DFT results

Formula, Space group, Case, Functional, Remark, Result
Ga₇AlAs₈, #216, "zinc incorporated on the aluminum sublattice (ZnAl), ordered alloy", r2SCAN meta-GGA, -, Bader charge of the Zn atom (defect charge -1) 0.58 e
rhombohedral Bi₂Se₃, -, zinc interstitial (Znᵢ), r²SCAN+rVV10, -, Bader charge of the Zn atom (defect charge +2) 0.82 e
ZnF₂(110) slab, -, "top Zn atom (originally bonded to 5 F) carrying 2 N2H4, surface area of 1.65 nm² per cell", r²SCAN+rVV10, a state may be metastable, Bader charge of the Zn atom 1.45 e; total Bader charge of the ligands 0.33 e; outward displacement of the Zn atom 0.67 Å; length of the Zn atom's shortest bond to the surface 2.00 Å; number of the Zn atom's remaining bonds to the surface 4